r²SCAN gives BaCaPd2O5 (No. 39) a formation enthalpy of -1.68 eV per atom.

r²SCAN gives Ni9Ge (No. 38) a formation enthalpy of -0.04 eV per atom.

r²SCAN gives MnCoAs (No. 129) a formation enthalpy of -0.33 eV per atom.

r²SCAN predicts that FeGaB (I41/amd) has a formation enthalpy of -0.15 eV per atom.

r²SCAN predicts that CoInSn2 (No. 63) has a formation enthalpy of 0.04 eV per atom.

r²SCAN gives MgZnBeO3 (No. 182) a formation enthalpy of -2.36 eV per atom.

r2SCAN+rVV10 predicts that LiAlHO (No. 164) has a formation enthalpy of -1.61 eV per atom.

r²SCAN predicts that CaCl2 (No. 136) has a formation enthalpy of -2.74 eV per atom. Measurements on CaCl2 (hydrophilite, Pnnm) find a formation enthalpy of -795 kJ/mol (298 K).

r²SCAN gives MnAlSi (Cmcm) (no spin) a formation enthalpy of 0.15 eV per atom.

r²SCAN predicts that FeAg (No. 123) has a formation enthalpy of 0.39 eV per atom.

r²SCAN predicts that CaPtOF2 (No. 25) has a formation enthalpy of -2.65 eV per atom.

r²SCAN gives Ir3Cu5 (No. 65) a formation enthalpy of 0.17 eV per atom.

r²SCAN predicts that Ba2TaO5 (P1) has a formation enthalpy of -3.01 eV per atom.

r²SCAN gives MnAl2Sn (No. 123) a formation enthalpy of 0.10 eV per atom.

r²SCAN gives LiCo2Rh (P3m1) a formation enthalpy of -0.04 eV per atom.

r2SCAN+rVV10 predicts that NbSe (No. 62) has a formation enthalpy of -0.87 eV per atom.

r²SCAN gives Sc2Hf4O11 (Amm2) a formation enthalpy of -3.62 eV per atom.

r2SCAN+rVV10 predicts that Al2ZrS5 (P-3m1) has a formation enthalpy of -1.36 eV per atom.

r2SCAN+rVV10 gives NbCuAu3As3 (Cm) a formation enthalpy of -0.21 eV per atom.

r²SCAN predicts that Sc2Fe2CoRu (No. 12) has a formation enthalpy of -0.32 eV per atom.

r²SCAN gives GaHfN (No. 28) a formation enthalpy of -1.20 eV per atom.

r²SCAN gives CsMn2SbBr2 (No. 115) a formation enthalpy of -0.88 eV per atom.

r2SCAN+rVV10 gives GeSb2S4 (No. 166) a formation enthalpy of -0.23 eV per atom.

r2SCAN+rVV10 gives PtO(SeO4) (No. 15) a formation enthalpy of -0.47 eV per atom.

r²SCAN gives Mn2GeSi (No. 4) a formation enthalpy of -0.17 eV per atom.

r2SCAN+U predicts that V5O6 (R-3) has a formation enthalpy of -2.29 eV per atom.

HSE predicts that Ba2GaSi2O7Cl (No. 100) has a formation enthalpy of -2.81 eV per atom.

r²SCAN predicts that Ti2TaB6 (No. 191) has a formation enthalpy of -1.01 eV per atom.

r²SCAN predicts that ErRuO4 (No. 14) has a formation enthalpy of -2.34 eV per atom.

r2SCAN+rVV10 predicts that Ag2CdGeTe4 (I-42m) has a formation enthalpy of -0.17 eV per atom.

r2SCAN+U predicts that NiCr3O6 (No. 2) has a formation enthalpy of -2.03 eV per atom.

r²SCAN predicts that HfZrCo4Si2 (No. 187) has a formation enthalpy of -0.50 eV per atom.